Computed values

compound, space group, method, remark, result
yttrium copper telluride (Y5CuTe4), "I4/m, #87", PET-OMat-S (machine-learned potential), -, Hill shear modulus 26.20 GPa; Hill Young's modulus EH 67.69 GPa; stiffness matrix element C11 104.3 GPa; stiffness matrix element C12 31.52 GPa; stiffness matrix element C13 19.64 GPa; stiffness matrix element C33 138.3 GPa
Sn4Zn4PNAs6, "P1, #1", PET-OMat-S (machine-learned potential), -, Hill shear modulus 31.44 GPa; Hill Young's modulus EH 79.91 GPa; maximum zone-centre phonon frequency ω_max of the modelled cell 453.3 cm⁻¹; Zn2Sn2PAs3–Zn2Sn2NAs3 mixing energy (C2 endmembers as reference) 12.70 meV per atom; Hill-averaged Poisson ratio 0.271; polycrystalline longitudinal elastic wave velocity vl 4.333 km s⁻¹
half-Heusler TiCoAs, F-43m, PBEsol, -, Hill shear modulus 97.24 GPa; Hill Young's modulus EH 247.3 GPa; stiffness matrix element C11 303.9 GPa; stiffness matrix element C12 119.1 GPa; stiffness matrix element C44 100.6 GPa; Hill-averaged Poisson ratio 0.272
ordered MnGaAl0.25In0.75, "Imm2, #44", MACE-MPA-0 (machine-learned potential), not the ground state, Hill shear modulus 46.24 GPa; Hill Young's modulus EH 114.0 GPa; maximum zone-centre phonon frequency ω_max of the modelled cell 263.5 cm⁻¹; MnGaAl–MnGaIn mixing energy (Amm2 endmembers as reference) 4.740 meV per atom; Hill-averaged Poisson ratio 0.233; polycrystalline longitudinal elastic wave velocity vl 4.492 km s⁻¹
GaSi2P, I-42d, PBEsol, -, Hill shear modulus 55.47 GPa; Hill Young's modulus EH 136.2 GPa; stiffness matrix element C11 138.8 GPa; stiffness matrix element C12 57.50 GPa; stiffness matrix element C13 56.14 GPa; stiffness matrix element C33 134.5 GPa
tetragonal lanthanum orthovanadate, "I41/amd, #141", r2SCAN, -, Hill shear modulus 35.60 GPa; Hill Young's modulus EH 96.99 GPa; stiffness matrix element C11 201.8 GPa; stiffness matrix element C12 37.46 GPa; stiffness matrix element C13 79.31 GPa; stiffness matrix element C33 294.1 GPa
LiGaS2, Cm, PBEsol, -, Hill shear modulus 13.99 GPa; Hill Young's modulus EH 39.02 GPa; Hill-averaged Poisson ratio 0.394; polycrystalline longitudinal elastic wave velocity vl 4.948 km s⁻¹; S-wave velocity of the polycrystalline material 2.067 km s⁻¹; elastic-constant Debye temperature TD 266.4 K
CuLiK4AsSb, "Cm, #8", r2SCAN, -, Hill shear modulus 9.50 GPa; Hill Young's modulus EH 24.52 GPa; maximum zone-centre phonon frequency ω_max of the modelled cell 463.0 cm⁻¹; Hill-averaged Poisson ratio 0.290; polycrystalline longitudinal elastic wave velocity vl 3.379 km s⁻¹; S-wave velocity of the polycrystalline material 1.839 km s⁻¹
Pt-Cu compound PtCu6, "R-3, #148", EAM (force field), -, Hill shear modulus 57.80 GPa; Hill Young's modulus EH 153.1 GPa; stiffness matrix element C11 245.7 GPa; stiffness matrix element C12 105.8 GPa; stiffness matrix element C13 86.21 GPa; stiffness matrix element C33 260.5 GPa
LaPdZn2Si, Imm2, PET-OMat-S (machine-learned potential), -, Hill shear modulus 31.24 GPa; Hill Young's modulus EH 83.83 GPa; Hill-averaged Poisson ratio 0.342; polycrystalline longitudinal elastic wave velocity vl 4.307 km s⁻¹; S-wave velocity of the polycrystalline material 2.113 km s⁻¹; elastic-constant Debye temperature TD 263.9 K
Pd-Ag-Sn compound Pd2AgSn4, "R-3m, #166", MACE-MPA-0 (machine-learned potential), -, Hill shear modulus 18.89 GPa; Hill Young's modulus EH 51.71 GPa; stiffness matrix element C11 85.69 GPa; stiffness matrix element C12 56.55 GPa; stiffness matrix element C13 48.91 GPa; stiffness matrix element C33 111.0 GPa
CaIrGaAl, R3m, MACE-MPA-0 (machine-learned potential), -, Hill shear modulus 34.47 GPa; Hill Young's modulus EH 88.22 GPa; stiffness matrix element C11 153.6 GPa; stiffness matrix element C12 76.11 GPa; stiffness matrix element C13 20.14 GPa; stiffness matrix element C33 97.14 GPa